crystal & system & theory & remark & segregation energy from a substitutional site in bulk RhAl (negative if bound) [eV] \\
\hline
Ta substituting for Al at the Σ3 (111)[1-10] symmetric tilt grain boundary in RhAl with the CsCl structure & replacing the most tightly squeezed aluminum atom, one solute atom for every 0.61 nm² & r²SCAN & not checked against measurements & -0.43 \\